Formula & System & Method & Remark & Result \\
\hline
chlorine incorporated in place of oxygen in an amorphous oxide of In, Ga and Zn in the atomic ratio 1:3:2 & originally fourfold-coordinated O site, 1.84 Å to Ga, 1.98 Å to Zn, 2.01 Å to Ga, 2.16 Å to Zn, Fermi level at the bottom of the conduction band, ½Cl2 and ½O2 as references & HSE06 (relaxed in HSE06) & a learned potential made the glass; not checked against measurements; one site in one model; the ion has left its site, so it's more like an interstitial near a neutral vacancy & E_f (q = -1) 3.60 eV \\
Ni(CH3CH(CH3)NCHCNCH(CH3)CH3)(iPr-dad) adsorbed on Si-terminated NiSi2(111) & iPr-dad: 1,4-diisopropyl-1,4-diazabutadiene & RPBE//rev-vdW-DF2 & the same calculation in rev-vdW-DF2 missed its lab check & E_f (vs. Ni(s), CH4(g), NH3(g), H2(g)) 19.17 eV \\
SiHI2(ads) on TaSi2(10-12) with Si termination & - & r2SCAN+rVV10//rev-vdW-DF2 & the same calculation in rev-vdW-DF2 missed its lab check; some starts fell apart, so it may be short-lived & reaction energy to form it from the gases HI, SiH4 and H2 -2.61 eV \\
Ru(dmbd)(CO)2 adsorbed on Ru(10-15) & dmbd: 2,3-dimethylbutadiene & optB88-vdW//rev-vdW-DF2 & the same calculation in rev-vdW-DF2 missed its lab check; a bond is so stretched that an adsorbate may be little more than its pieces & E_f (vs. Ru(s), CH4(g), H2O(g), H2(g)) 4.55 eV \\
CH2C(C)O on the (110) surface of molybdenum & - & RPBE//rev-vdW-DF2 & the same calculation in rev-vdW-DF2 missed its lab check & reaction energy to form it from the gases CH4, H2O and H2 3.50 eV \\
substitutional N on the O site in amorphous In-Ga-O (In:Ga = 1:2) & where the host O had bonds of 1.84 Å to Ga and 2.11 and 2.19 Å to In, Fermi level at the bottom of the conduction band, with respect to 1/2 N2 and 1/2 O2 & HISS & a learned potential made the glass; not checked against measurements, and a related check on crystals missed; a single hole may be bound too weakly; one site in one model & E_f (q = 0) 4.67 eV \\
Mo(PF3)2(ads) on Mo3Si(110) with Si termination & - & r2SCAN+rVV10//rev-vdW-DF2 & the same calculation in rev-vdW-DF2 missed its lab check & E_f (vs. Mo(s), HF(g), PH3(g), H2(g)) -4.99 eV \\
Ti(CH3NCH2)(N(CH3)2)Cl2 on TiN(100) with mixed N–Ti termination & - & rev-vdW-DF2 & this method missed its lab check & formation energy w.r.t. Ti(s) + CH4(g) + NH3(g) + HCl(g) + H2(g) -2.49 eV \\
near-interfacial V_O in an amorphous HfO2/InGa3Zn2O8 bilayer, both layers amorphous & interface 1, depth 1.4 Å into a-InGa3Zn2O8, CN(Ga) = 2, CN(Hf) = 1, Fermi energy at the a-InGa3Zn2O8 VBM, molecular O2 as reference & HISS & one site in one model; includes a wider rearrangement of the stack; not converged with the cell's size; a lower structure may be missing; not checked against measurements & E_f (q = +2) -4.78 eV \\
F_i in a-Ga2O3 & site occupied as fluoride at defect charge -1, F shared by two Ga cations 1.95 and 2.00 Å away, electron chemical potential at the CBM, ½F2 reference state & DD-PBE0 & a learned potential made the glass; not checked against measurements; one site in one model; includes a lasting rearrangement of the glass & E_f (q = -1) -4.14 eV \\
amorphous indium zinc oxide (In:Zn = 5:1 in atomic ratio) with interstitial oxygen & site that forms a peroxide in charge state 0, with O–In bond lengths of 2.11 and 2.17 Å for one O and 2.12 and 2.16 Å for the other, EF at the CBM, referenced to ½O2 & DFT (r2SCAN) & a learned potential made the glass; not checked against measurements, and a related check on crystals missed; a single hole may be bound too weakly; one site in one model; includes a lasting rearrangement of the glass; a lower form of another sort isn't counted & E_f (q = -1) 0.88 eV \\
molecule of N2 occupying an interstice in an amorphous oxide of Ga and Zn in the atomic ratio 2:1 & at a void-edge site hosting molecular N2 at q = 0, neither N coordinated to a metal, EF = EC, N2 gas reference & DD-PBE0 & a learned potential made the glass; not checked against measurements; without dispersion; one site in one model & E_f (q = 0) 0.53 eV \\